Calculated properties

| formula | symmetry | functional | vibrational contribution to the free energy at 50 K [meV/atom] | vibrational contribution to the free energy at 100 K [meV/atom] | vibrational contribution to the free energy at 200 K [meV/atom] | vibrational contribution to the free energy at 298 K [meV/atom] | vibrational contribution to the free energy at 600 K [meV/atom] | vibrational contribution to the free energy at 1000 K [meV/atom] |
|---|---|---|---|---|---|---|---|---|
| orthorhombic GeS2 | Fdd2, orthorhombic | r2SCAN+rVV10 | 43 | 39 | 23 | -3 | -123 | -340 |
| monoclinic Zn2SrK2O4 | C2/m, monoclinic | r²SCAN | 45 | 42 | 27 | 3 | -112 | -322 |
| trigonal Ga5Ac3PbO14 | P321, trigonal | r²SCAN | 61 | 58 | 46 | 26 | -72 | -258 |
| hexagonal FeTaB | P-62m, hexagonal | r²SCAN | 59 | 58 | 48 | 31 | -60 | -237 |
| gillespite II (FeBaSi4O10) | - | r2SCAN+U | 90 | 88 | 79 | 63 | -15 | -171 |
| CaCl2·2H2O | Pbcn | r2SCAN+rVV10 | 159 | 156 | 144 | 125 | 37 | -126 |
| orthorhombic BiCa3Te | Cmce, orthorhombic | r2SCAN+rVV10 | 22 | 16 | -10 | -48 | -207 | -478 |
| ZnCoSi2O6 | C2/c | r2SCAN+U | 86 | 85 | 78 | 64 | -9 | -159 |
| FeIn2O4 | I41/amd | r2SCAN+U | 58 | 56 | 46 | 28 | -65 | -246 |
| Ba3OTe2 | Pnma | r2SCAN+rVV10 | 20 | 13 | -17 | -57 | -226 | -510 |
| monoclinic CrMn2O4 | C2/c, monoclinic | r2SCAN+U | 69 | 68 | 61 | 48 | -31 | -189 |
| MnPt3O8 | R-3m | r2SCAN+rVV10 | 78 | 77 | 70 | 57 | -16 | -167 |